First-principles data

Task: estimate the RPBE result for the Bᵢ defect in Al₃Sc (scandium trialuminide) [No. 221] (remark: not checked against measurements).
Answer: formation energy relative to the most stable B site in the extreme Al-rich limit, where a native defect has zero formation energy 0.00 eV, formation energy relative to the most stable B site in the extreme Sc-rich limit, where a native defect has zero formation energy 0.00 eV and defect formation energy relative to the lowest-energy B site, with chemical potentials halfway between their extremes 0.00 eV

Q: What does r2SCAN give for an O atom (bonded to 4 In; 3.91 Å from the defect) at interstitial H (charge -1; as a hydroxyl; nearest metals In at 2.3 Å, In at 2.4 Å, In at 2.4 Å, In at 2.8 Å and In at 2.9 Å) in amorphous indium gallium zinc oxide with an atomic ratio of In:Ga:Zn = 3:1:2 (remark: not checked against measurements; a learned potential made the glass; it may ionize in a larger cell; metals trap two of the electrons, and in HSE06 such forms are almost never as stable as charge +1; without the cell's charged background, about 0.2 eV higher per unit of positive charge; with the core hole its sign may differ)?
A: The initial-state O 1s core-level shift (CLS) from the mean O binding energy in the defect-free film is -0.02 eV and the O 1s binding energy shift in the initial-state approximation, relative to the same atom without the defect is -0.05 eV.

Q: What does HSE06-D3//r2SCAN+rVV10 give for HBr adsorbate on a hydroxylated monoclinic HfO₂(1̄11) surface with terminal and bridging OH coverages of 2.3 and 2.3 per nm², respectively (adsorbed without dissociation, 0.76/nm²) (remark: not checked against measurements; at best metastable, as a reacted form is lower in r2SCAN+rVV10)?
A: The E_ads (negative for stable adsorption) is -0.64 eV.

Task: estimate the transition-state theory on r2SCAN+rVV10 result for H2O adsorbed on a full inhibitor layer of hexamethyldisilazane (bound by SiMe3(NHSiMe3) → Si2C6H18N* + ½ H2; 1.9 per nm²) on bare ruthenium(0001) (surface cell area 1.57 nm²) (remark: this method missed its lab check on layers' densities and losses).
Answer: Arrhenius activation energy of molecular desorption at 250 °C 0.47 eV, log10(ν_des / s⁻¹) for desorption of the intact molecule at 250 °C 16.8, log10 of the molecular desorption rate constant in s⁻¹ at 150 °C 11.3, log10 of the molecular desorption rate constant in s⁻¹ at 250 °C 12.3 and log10 of the molecular desorption rate constant in s⁻¹ at 350 °C 13.0

Task: estimate the DD-PBE0 result for nitrogen substituting for oxygen in amorphous indium gallium zinc oxide (In:Ga:Zn = 3:1:1) (O site with d(O–Ga) = 1.87 Å and d(O–In) = 2.18, 2.25, 2.30 Å in the defect-free cell, εF at CBM, μ = ½E(N₂) and ½E(O₂)) (remark: a learned potential made the glass; not checked against measurements, and a related check on crystals missed; a single hole may be bound too weakly; one site in one model).
Answer: E_f (q = 0) 5.02 eV

Q: What does HSE06 give for vacancy-assisted diffusion of substitutional zirconium on gallium sites in zincblende gallium monoarsenide [No. 216] (path: the lowest for long-range travel, charge -2)?
A: The activation barrier for hopping is 2.06 eV.

Q: What does ωB97M-V//ωB97X-D3(BJ) give for the gas-phase ion-pair formation e⁻ + GeCl3(OPh) → GeCl3⁻ + OPh⁺ + e⁻ (remark: not checked against measurements)?
A: The thermochemical threshold at 0 K is 7.51 eV.

Task: estimate the r2SCAN ΔSCF on r2SCAN+rVV10 geometries result for a surface N atom (bonded to H and 3 Ga; donating an H bond to O; 1.7 Å below the surface's top heavy atom; one of 6 alike) of GaN(10-10), with one OH on each top Ga and one H on each top N (remark: its lab check passed, but had no case like this).
Answer: EB(N 1s) (E_vac = 0, calibrated to one experimental line) 403.08 eV, N 1s binding energy shift relative to the substrate peak 0.91 eV, initial-state term of ΔEB(N 1s) relative to the substrate line 0.24 eV and ΔBE_final(N 1s) vs. substrate peak 0.67 eV